Q: What does LAK on r²SCAN geometries give for an O atom (bonded to 1 In, 1 Ga and 1 Zn; 3.82 Å from the defect) at an O vacancy (charge 0; the missing O was bonded to 1 In, 1 Ga and 2 Zn; nearest metals Ga at 1.5 Å, In at 1.9 Å, Zn at 2.2 Å, Zn at 2.5 Å and In at 3.5 Å) in non-crystalline InGaZnO4 formed by cooling at 270 kelvin per picosecond (remark: such values missed their lab check; a learned potential made the glass; the sign means little, as η is near 1)?
A: The ¹⁷O QCC (C_Q) is 4.00 MHz.